Computed values

Crystal, Space group, Theory, Result
NbWMn4, P-3m1, DFT (r2SCAN), bare plasma frequency ωpl 1.53 eV; √⟨v_F²⟩ 1.31 ×10⁵ m/s; ρ0 × λ 29.9 ×10⁻¹⁶ Ω m²; smallest principal plasma frequency 1.29 eV; maximum plasma energy ħω_p 1.93 eV; ρλ along the most favorable axis 20.6 ×10⁻¹⁶ Ω m²
hexagonal GaInV4C2, P-6m2, DFT (r2SCAN), bare plasma frequency ωpl 3.63 eV; √⟨v_F²⟩ 3.21 ×10⁵ m/s; ρ0 × λ 13.1 ×10⁻¹⁶ Ω m²; smallest principal plasma frequency 2.54 eV; maximum plasma energy ħω_p 4.07 eV; ρλ along the most favorable axis 10.8 ×10⁻¹⁶ Ω m²
tetragonal CuCaSi, I4_1md, DFT (r2SCAN), bare plasma frequency ωpl 4.63 eV; √⟨v_F²⟩ 6.85 ×10⁵ m/s; ρ0 × λ 16.1 ×10⁻¹⁶ Ω m²; smallest principal plasma frequency 4.47 eV; maximum plasma energy ħω_p 4.94 eV; ρλ along the most favorable axis 16.0 ×10⁻¹⁶ Ω m²
orthorhombic GaMg14Sb, Amm2, DFT (r2SCAN), bare plasma frequency ωpl 4.79 eV; √⟨v_F²⟩ 7.56 ×10⁵ m/s; ρ0 × λ 17.2 ×10⁻¹⁶ Ω m²; smallest principal plasma frequency 4.56 eV; maximum plasma energy ħω_p 4.98 eV; ρλ along the most favorable axis 16.1 ×10⁻¹⁶ Ω m²
Ba3Pd4In2, C2/m, DFT (r2SCAN), bare plasma frequency ωpl 2.84 eV; √⟨v_F²⟩ 4.42 ×10⁵ m/s; ρ0 × λ 29.0 ×10⁻¹⁶ Ω m²; smallest principal plasma frequency 2.12 eV; maximum plasma energy ħω_p 3.21 eV; ρλ along the most favorable axis 24.0 ×10⁻¹⁶ Ω m²
Mn2Co2NiPtAl2, P-4m2, DFT (r2SCAN), bare plasma frequency ωpl 5.04 eV; √⟨v_F²⟩ 7.80 ×10⁵ m/s; ρ0 × λ 15.5 ×10⁻¹⁶ Ω m²; smallest principal plasma frequency 5.00 eV; maximum plasma energy ħω_p 5.11 eV; ρλ along the most favorable axis 15.4 ×10⁻¹⁶ Ω m²
cubic AlAuAgSc, F-43m, DFT (r2SCAN), bare plasma frequency ωpl 5.07 eV; √⟨v_F²⟩ 6.96 ×10⁵ m/s; ρ0 × λ 13.7 ×10⁻¹⁶ Ω m²
hexagonal Pd9Rh3Ta4, P-6m2, DFT (r2SCAN), bare plasma frequency ωpl 2.54 eV; √⟨v_F²⟩ 3.77 ×10⁵ m/s; ρ0 × λ 34.1 ×10⁻¹⁶ Ω m²; smallest principal plasma frequency 2.16 eV; maximum plasma energy ħω_p 2.71 eV; ρλ along the most favorable axis 29.9 ×10⁻¹⁶ Ω m²
SrMgZn2In, Imm2, DFT (r2SCAN), bare plasma frequency ωpl 5.68 eV; √⟨v_F²⟩ 7.83 ×10⁵ m/s; ρ0 × λ 12.4 ×10⁻¹⁶ Ω m²; smallest principal plasma frequency 4.99 eV; maximum plasma energy ħω_p 6.56 eV; ρλ along the most favorable axis 9.92 ×10⁻¹⁶ Ω m²
hexagonal Nb4Zr9O3, P6_3/mmc, DFT (r2SCAN), bare plasma frequency ωpl 1.97 eV; √⟨v_F²⟩ 2.19 ×10⁵ m/s; ρ0 × λ 29.3 ×10⁻¹⁶ Ω m²; smallest principal plasma frequency 1.91 eV; maximum plasma energy ħω_p 2.09 eV; ρλ along the most favorable axis 23.7 ×10⁻¹⁶ Ω m²
tetragonal Sn2Pt5, P4/mmm, DFT (r2SCAN), bare plasma frequency ωpl 2.97 eV; √⟨v_F²⟩ 5.79 ×10⁵ m/s; ρ0 × λ 34.0 ×10⁻¹⁶ Ω m²; smallest principal plasma frequency 2.85 eV; maximum plasma energy ħω_p 3.20 eV; ρλ along the most favorable axis 33.8 ×10⁻¹⁶ Ω m²
LiPd2Sn, Fm-3m, DFT (r2SCAN), bare plasma frequency ωpl 7.62 eV; √⟨v_F²⟩ 9.65 ×10⁵ m/s; ρ0 × λ 8.29 ×10⁻¹⁶ Ω m²
orthorhombic SnZnCuTi, Pmmm, DFT (r2SCAN), bare plasma frequency ωpl 4.39 eV; √⟨v_F²⟩ 5.42 ×10⁵ m/s; ρ0 × λ 14.9 ×10⁻¹⁶ Ω m²; smallest principal plasma frequency 4.01 eV; maximum plasma energy ħω_p 4.73 eV; ρλ along the most favorable axis 12.8 ×10⁻¹⁶ Ω m²
tetragonal Pd5YCaP2, P4/mmm, DFT (r2SCAN), bare plasma frequency ωpl 3.13 eV; √⟨v_F²⟩ 5.86 ×10⁵ m/s; ρ0 × λ 30.4 ×10⁻¹⁶ Ω m²; smallest principal plasma frequency 2.32 eV; maximum plasma energy ħω_p 3.47 eV; ρλ along the most favorable axis 25.2 ×10⁻¹⁶ Ω m²
rhombohedral Bi4Au2Pd, R-3m, r2SCAN+rVV10, bare plasma frequency ωpl 6.15 eV; √⟨v_F²⟩ 9.30 ×10⁵ m/s; ρ0 × λ 13.0 ×10⁻¹⁶ Ω m²; smallest principal plasma frequency 5.93 eV; maximum plasma energy ħω_p 6.57 eV; ρλ along the most favorable axis 11.3 ×10⁻¹⁶ Ω m²
orthorhombic Sn4Rh4Mg3, Immm, DFT (r2SCAN), bare plasma frequency ωpl 3.57 eV; √⟨v_F²⟩ 4.27 ×10⁵ m/s; ρ0 × λ 18.3 ×10⁻¹⁶ Ω m²; smallest principal plasma frequency 3.21 eV; maximum plasma energy ħω_p 3.90 eV; ρλ along the most favorable axis 17.9 ×10⁻¹⁶ Ω m²
Sr2Rh2Sn3, C2/m, DFT (r2SCAN), bare plasma frequency ωpl 3.48 eV; √⟨v_F²⟩ 4.93 ×10⁵ m/s; ρ0 × λ 22.7 ×10⁻¹⁶ Ω m²; smallest principal plasma frequency 3.10 eV; maximum plasma energy ħω_p 4.03 eV; ρλ along the most favorable axis 17.7 ×10⁻¹⁶ Ω m²
Sr3Ca2Ga2, C2/m, DFT (r2SCAN), bare plasma frequency ωpl 2.72 eV; √⟨v_F²⟩ 4.12 ×10⁵ m/s; ρ0 × λ 31.6 ×10⁻¹⁶ Ω m²; smallest principal plasma frequency 1.13 eV; maximum plasma energy ħω_p 3.70 eV; ρλ along the most favorable axis 19.6 ×10⁻¹⁶ Ω m²
Hf2CuAl3, Cm, DFT (r2SCAN), bare plasma frequency ωpl 3.46 eV; √⟨v_F²⟩ 4.77 ×10⁵ m/s; ρ0 × λ 21.2 ×10⁻¹⁶ Ω m²; smallest principal plasma frequency 2.63 eV; maximum plasma energy ħω_p 4.52 eV; ρλ along the most favorable axis 13.7 ×10⁻¹⁶ Ω m²
tetragonal RuFeP, P4/nmm, DFT (r2SCAN), bare plasma frequency ωpl 2.15 eV; √⟨v_F²⟩ 2.57 ×10⁵ m/s; ρ0 × λ 29.7 ×10⁻¹⁶ Ω m²; smallest principal plasma frequency 1.78 eV; maximum plasma energy ħω_p 2.31 eV; ρλ along the most favorable axis 25.1 ×10⁻¹⁶ Ω m²
tetragonal WMn2Si, P4/mmm, DFT (r2SCAN), bare plasma frequency ωpl 3.67 eV; √⟨v_F²⟩ 5.12 ×10⁵ m/s; ρ0 × λ 20.0 ×10⁻¹⁶ Ω m²; smallest principal plasma frequency 3.07 eV; maximum plasma energy ħω_p 3.93 eV; ρλ along the most favorable axis 17.9 ×10⁻¹⁶ Ω m²
orthorhombic GaZnCu14, Amm2, DFT (r2SCAN), bare plasma frequency ωpl 7.32 eV; √⟨v_F²⟩ 8.95 ×10⁵ m/s; ρ0 × λ 8.73 ×10⁻¹⁶ Ω m²; smallest principal plasma frequency 7.13 eV; maximum plasma energy ħω_p 7.43 eV; ρλ along the most favorable axis 8.51 ×10⁻¹⁶ Ω m²
hexagonal Zn3Pd2Sc, P6/mmm, DFT (r2SCAN), bare plasma frequency ωpl 6.07 eV; √⟨v_F²⟩ 6.58 ×10⁵ m/s; ρ0 × λ 9.65 ×10⁻¹⁶ Ω m²; smallest principal plasma frequency 5.45 eV; maximum plasma energy ħω_p 7.15 eV; ρλ along the most favorable axis 7.68 ×10⁻¹⁶ Ω m²
Pd5Au6Zn, Immm, DFT (r2SCAN), bare plasma frequency ωpl 5.43 eV; √⟨v_F²⟩ 7.65 ×10⁵ m/s; ρ0 × λ 13.6 ×10⁻¹⁶ Ω m²; smallest principal plasma frequency 4.94 eV; maximum plasma energy ħω_p 5.90 eV; ρλ along the most favorable axis 12.0 ×10⁻¹⁶ Ω m²
rhombohedral CoV12, R-3m, DFT (r2SCAN), bare plasma frequency ωpl 2.39 eV; √⟨v_F²⟩ 1.94 ×10⁵ m/s; ρ0 × λ 18.8 ×10⁻¹⁶ Ω m²; smallest principal plasma frequency 2.38 eV; maximum plasma energy ħω_p 2.40 eV; ρλ along the most favorable axis 17.4 ×10⁻¹⁶ Ω m²
K2AgCuCl6, C2/m, r2SCAN+U+rVV10, bare plasma frequency ωpl 1.13 eV; √⟨v_F²⟩ 3.01 ×10⁵ m/s; ρ0 × λ 120 ×10⁻¹⁶ Ω m²; smallest principal plasma frequency 0.94 eV; maximum plasma energy ħω_p 1.32 eV; ρλ along the most favorable axis 88.5 ×10⁻¹⁶ Ω m²
monoclinic Nb6CS2, P2_1/c, DFT (r2SCAN), bare plasma frequency ωpl 2.48 eV; √⟨v_F²⟩ 2.83 ×10⁵ m/s; ρ0 × λ 24.3 ×10⁻¹⁶ Ω m²; smallest principal plasma frequency 2.20 eV; maximum plasma energy ħω_p 2.72 eV; ρλ along the most favorable axis 20.6 ×10⁻¹⁶ Ω m²
monoclinic BiLa5S4, C2/m, r2SCAN+rVV10, bare plasma frequency ωpl 3.58 eV; √⟨v_F²⟩ 4.99 ×10⁵ m/s; ρ0 × λ 19.9 ×10⁻¹⁶ Ω m²; smallest principal plasma frequency 3.24 eV; maximum plasma energy ħω_p 3.76 eV; ρλ along the most favorable axis 18.3 ×10⁻¹⁶ Ω m²
tetragonal Ni2MnNb, P4/mmm, DFT (r2SCAN), bare plasma frequency ωpl 4.13 eV; √⟨v_F²⟩ 4.46 ×10⁵ m/s; ρ0 × λ 14.5 ×10⁻¹⁶ Ω m²; smallest principal plasma frequency 3.87 eV; maximum plasma energy ħω_p 4.60 eV; ρλ along the most favorable axis 12.0 ×10⁻¹⁶ Ω m²
rhombohedral Zn15Au2Hf2, R-3m, DFT (r2SCAN), bare plasma frequency ωpl 4.07 eV; √⟨v_F²⟩ 6.39 ×10⁵ m/s; ρ0 × λ 20.0 ×10⁻¹⁶ Ω m²; smallest principal plasma frequency 4.06 eV; maximum plasma energy ħω_p 4.07 eV; ρλ along the most favorable axis 19.8 ×10⁻¹⁶ Ω m²
Mg2Ir2In, P4/mbm, DFT (r2SCAN), bare plasma frequency ωpl 4.02 eV; √⟨v_F²⟩ 8.16 ×10⁵ m/s; ρ0 × λ 27.1 ×10⁻¹⁶ Ω m²; smallest principal plasma frequency 2.55 eV; maximum plasma energy ħω_p 5.96 eV; ρλ along the most favorable axis 13.0 ×10⁻¹⁶ Ω m²
tetragonal GaIn2Zn2, P4/mbm, DFT (r2SCAN), bare plasma frequency ωpl 8.84 eV; √⟨v_F²⟩ 12.6 ×10⁵ m/s; ρ0 × λ 8.20 ×10⁻¹⁶ Ω m²; smallest principal plasma frequency 8.53 eV; maximum plasma energy ħω_p 8.99 eV; ρλ along the most favorable axis 7.87 ×10⁻¹⁶ Ω m²